First-principles data

Q: What does DSH give for VPO5 in C2/c?
A: The computed VBM–CBM gap is 2.8 eV.

Q: What does HSE06 hybrid DFT give for Ni3Ag3Ga2 in Pmmm (on the lattice of Ni3Cu3Ga2)?
A: The computed VBM–CBM gap is 0.0 eV.